Calculated properties

Formula; Case; Functional; Remark; ⁶⁷Zn quadrupolar coupling constant C_Q [MHz]
InGaZnO₄ (amorphous, low density, 5.53 g/cm³); "Zn atom (bonded to 6 O; to 4 O without the defect; 3.44 Å from the defect) at an O vacancy (charge +2; the missing O was bonded to 1 In and 3 Zn; nearest metals Zn at 2.1 Å, In at 2.2 Å, Zn at 2.7 Å, Zn at 2.8 Å and Ga at 3.3 Å)"; LAK on r2SCAN geometries; "such values missed their lab check; a learned potential made the glass"; 20.3